Calculated properties

At the phonons at Γ and the response to a field (r²SCAN+U) level, Ag₂Ca₄O₇ (P2₁/c) shows a low-frequency dielectric constant used as input to AMSET of 17.5 and an effective polar phonon energy of 45 meV.
At the phonons at Γ and the response to a field (r²SCAN+rVV10) level, BeNaSb (P6₃/mmc) shows a low-frequency dielectric constant used as input to AMSET of 12.4 and an effective polar phonon energy of 24 meV.
According to phonons at Γ and the response to a field (r²SCAN), ZnAlAsS (R3m) has a low-frequency dielectric constant used as input to AMSET of 9.8 and an effective polar phonon energy of 39 meV.
At the phonons at Γ and the response to a field (r²SCAN) level, Zn2Si2AsP3 (C2) shows a low-frequency dielectric constant used as input to AMSET of 11.6 and an effective polar phonon energy of 46 meV.
At the phonons at Γ and the response to a field (r²SCAN) level, Cd2Si2BiAs3 (C2) shows a low-frequency dielectric constant used as input to AMSET of 17.4 and an effective polar phonon energy of 18 meV.
At the phonons at Γ and the response to a field (r²SCAN+rVV10) level, ordered Hg₀.₅Cd₀.₂₅Zn₀.₂₅S (I-42m) shows a low-frequency dielectric constant used as input to AMSET of 14.9 and an effective polar phonon energy of 21 meV.
At the phonons at Γ and the response to a field (r²SCAN) level, Ta₈RaO₁₄ (Pbam) (temperature: 600, bands: hse06, carriers: holes, doping: 19) shows a low-frequency dielectric constant used as input to AMSET of 24.4 and an effective polar phonon energy of 57 meV.
At the phonons at Γ and the response to a field (r²SCAN) level, Ga₈O₁₈B₄ (Cm) shows a low-frequency dielectric constant used as input to AMSET of 7.8 and an effective polar phonon energy of 70 meV.
At the phonons at Γ and the response to a field (r²SCAN) level, Li2SiS3 (Cmc21) shows a low-frequency dielectric constant used as input to AMSET of 6.7 and an effective polar phonon energy of 58 meV.
According to phonons at Γ and the response to a field (r²SCAN), chalcopyrite CdSiAs2 (I-42d) has a low-frequency dielectric constant used as input to AMSET of 13.9 and an effective polar phonon energy of 26 meV.
At the phonons at Γ and the response to a field (r²SCAN) level, ordered BeGeAs₀.₅P₁.₅ (C2) shows a low-frequency dielectric constant used as input to AMSET of 11.1 and an effective polar phonon energy of 43 meV.
At the phonons at Γ and the response to a field (r²SCAN+rVV10) level, spinel Sc₂ZnSe₄ shows a low-frequency dielectric constant used as input to AMSET of 16.2 and an effective polar phonon energy of 33 meV.
At the phonons at Γ and the response to a field (r²SCAN) level, half-Heusler GaLiSi shows a low-frequency dielectric constant used as input to AMSET of 20.4 and an effective polar phonon energy of 48 meV.
According to phonons at Γ and the response to a field (r²SCAN+rVV10), Zn2BeO3 (Imm2) has a low-frequency dielectric constant used as input to AMSET of 8.7 and an effective polar phonon energy of 80 meV.
According to phonons at Γ and the response to a field (r²SCAN+rVV10), LiMg2GaSe4 (Pmn21) (temperature: 900, bands: hse06, carriers: holes, doping: 19) has a low-frequency dielectric constant used as input to AMSET of 7.2 and an effective polar phonon energy of 40 meV.
According to phonons at Γ and the response to a field (r²SCAN+rVV10), TaI₂Br₂ (Immm) has a low-frequency dielectric constant used as input to AMSET of 7.6 and an effective polar phonon energy of 18 meV.